Computed values

monoclinic ZrO2 (P21/c, No. 14), Mg_{Zr}-Hf_{Zr} associate
functional: PBE0
remark: the host may rearrange around Hf_Zr–Mg_Zr(+1)
(+1/0) charge transition level above the VBM: 1.05 eV

Al2Si2O7 (C2/c, No. 15), V_{Si}
functional: HSE06
remark: further charges may be stable
(-3/-4) charge transition level above the VBM: 5.02 eV
(-3/-4) charge transition level below the CBM: 2.17 eV

monoclinic HfO2, V_{Hf}-Nb_{Hf} associate
functional: r2SCAN
remark: Nb_Hf–v_Hf(-4) may not be converged; Nb_Hf–v_Hf(-5) may not be converged; Nb_Hf–v_Hf can rearrange into a lower defect; at or just beyond a band edge in HSE06
(-4/-5) charge transition level above the VBM: 4.89 eV

Si, Cu_{i}-Sn_{Si} associate
functional: r2SCAN
(+1/0) charge transition level above the VBM: 0.69 eV